Computed values

formula  space group  system  functional  remark  result
ZrTa2NbB4  Pmm2, #25  -  DFT-r2SCAN  -  electron-phonon resistivity at 300 K 16 uOhm cm
Na2CdSiSe4  I-42m, #121  -  PBEsol+D4  -  ΔE_f -0.7 eV/atom
B5P2As2Sb  R3m, #160  -  DFT-HSE06  -  atomic volume 14 Å^3/atom
Y3Au2Si  P4/mmm, #123  -  DFT-PBEsol  -  B_0 90 GPa
FeCo2Pb  Fm-3m  on the lattice of FeCo2Ge  DFT-HSE06  -  calculated band gap E_g 0.0 eV
YTiNb2Ge2  P4mm, #99  -  DFT-PBEsol  -  average DOS within approximately ±0.2 eV of the Fermi level 0.820 states/eV per atom; Drude plasma energy ħω_p averaged over directions 3.360 eV; intraband plasma frequency ω_p (E ∥ ab) 3.535 eV; unscreened plasma frequency along c 2.981 eV; directionally averaged resistivity–mean free path product 15.38 10⁻¹⁶ Ω m²; resistivity–mean free path product in the basal plane 13.84 10⁻¹⁶ Ω m²
WNbC2  Amm2, #38  -  DFT-r2SCAN  -  electron-phonon coupling constant λ 0.739; mean free path l_e of conduction electrons at 300 K 3.030 nm
RbAlIn2Cl6  R3, #146  -  DFT-HSE06  -  ΔE_f -1.4 eV/atom
In4AsP3  Pm-3m, #221  -2% [110] uniaxial strain  DFT-HSE06  doubtful: the k-mesh, or the interpolation on it, may be too coarse  average DOS within approximately ±0.2 eV of the Fermi level 0.350 states/eV per atom
NaClF6  R-3, #148  -  DFT-r2SCAN  -  ΔE_f -1.2 eV/atom
Cu2AlGa3O8  R-3m, #166  -  DFT-r2SCAN  -  electron spin polarization in an energy window around E_F -90.10 %; largest on-site spin moment 0.694 μB
Sr3GaO  Pm-3m, #221  -  DFT-r2SCAN  -  lowest optical-branch frequency at the BZ center (negative for an imaginary mode) 74.94 1/cm
barium hexafluoroplumbate (BaPbF6)  R-3m, #166  in the unit cell of BaMoF6  DFT-PBEsol  without LO-TO splitting  highest Γ-point phonon frequency 544 1/cm
Rb2CdF4  I4/mmm  +1.6% biaxial strain in the (001) plane  DFT-PBEsol  -  calculated minimum vertical band gap 4.769 eV
MgCd3Se4  P-43m  -  r²SCAN+rVV10  -  alloy formation enthalpy from the F-43m parent compounds MgSe and CdSe 1.666 meV per atom
calcium orthostannate (Ca2SnO4)  Pbam, #55  -  AM05  -  lowest optical-branch frequency at the BZ center (negative for an imaginary mode) 105.6 1/cm
K2SrMgP2  P-4m2, #115  -  DFT-PBEsol  without LO-TO splitting  highest Γ-point phonon frequency 276 1/cm
Ga5AgS8  F-43m, #216  -  DFT-r2SCAN  -  calculated band gap E_g 0.5 eV
Mo2RhNi  I4/mmm  -  PET-OMat-S (machine-learned potential)  -  G_VRH 100.9 GPa; Hill Young's modulus E_H 265.7 GPa; c11 303.2 GPa; c12 219.8 GPa; c13 196.9 GPa; c33 344.3 GPa
Ag3H2F  I4/mmm  -  RPA@r²SCAN  -  ΔE_f -0.1 eV/atom
BaHfN2  I-42d, #122  -  DFT-r2SCAN  -  ΔE_f -1.5 eV/atom
BaSi2  P63mc  -  DFT-PBEsol  doubtful  electron-phonon resistivity at 300 K 60 uOhm cm
Zr3Pt4P4  I-42m, #121  -  DFT-PBEsol  -  Debye temperature (elastic) 258.0 K
Ge2BiGaTe5  Cm  -  PET-OMat-S (machine-learned potential)  -  atomic volume 33 Å^3/atom